DFT results

tetragonal PtRhFe₂ [P4/mmm] by DFT (r2SCAN) => real part of the dielectric function at 633 nm 3.3, Im(ε) at 633 nm 44
monoclinic Ba₂Cm(BO₃)₂Cl [P2₁/m] by DFT (r2SCAN) => Bader volume averaged over Ba sites 25.5 Å^3, average QTAIM atomic volume of Cm 17.0 Å^3, Bader volume averaged over B sites 1.7 Å^3, Bader volume averaged over O sites 15.9 Å^3, Bader volume averaged over Cl sites 33.3 Å^3